compound; symmetry; case; theory; surface energy per unit area [J/m2]
CaMg5Y4; P4/mmm; (101) surface, 11.1 Å film; DFT-PBEsol; 1.0